Simulation summary

Formula & System & Functional & Remark & ΔEel for the reaction [eV] & Free energy change of the reaction at 200 °C, 1 bar of each gas [eV] & Free energy change of the reaction at 300 °C, 1 bar of each gas [eV] & Free energy change of the reaction at 400 °C, 1 bar of each gas [eV] \\
\hline
reaction Cu(hfac)(cod)(g) + Al(CH3CH(CH2)CH3)3(g) → CuAl(s) + cod(g) + 1/3 CH3C(CH2)CH3(g) + 14/3 CH2CCH2(g) + 5/3 CO(g) + 1/3 H2O(g) + 6 HF(g) & cod: 1,5-cyclooctadiene, hfac: hexafluoroacetylacetonate & optB88-vdW//rev-vdW-DF2 & this method missed its lab check, putting depositions too far uphill & 9.68 & -0.38 & -2.26 & -4.14 \\
reaction Ru(C6H6)(tmm)(g) + 4 CH3CH(CH3)OH(g) → Ru(s) + 4 CH3C(CH2)OH(g) + 5 C2H4(g) & tmm: trimethylenemethane & rev-vdW-DF2 & this method missed its lab check, putting depositions too far uphill & 4.37 & 0.58 & -0.12 & -0.82 \\
reaction Zr(N(CH3)2)3Cp(g) + 2 [AlI3]2(g) + 13/2 H2(g) → ZrAl3(s) + AlHI2(g) + 3 CH3NCH2(g) + 5/2 C2H4(g) + 10 HI(g) & - & rev-vdW-DF2 & this method missed its lab check, putting depositions too far uphill & 15.53 & 9.52 & 8.39 & 7.27 \\
reaction Mo((CH3)3CN)2(N(CH3)2)2(g) + 4 SiH3Cl(g) → MoSi2(s) + (CH3)3CNH2(g) + CH3C(CH2)CH3(g) + 2 CH3NCH2(g) + 2 SiCl2(g) + 13/2 H2(g) + 1/2 N2(g) & - & rev-vdW-DF2 & this method missed its lab check, putting depositions too far uphill & 3.24 & -2.42 & -3.46 & -4.52 \\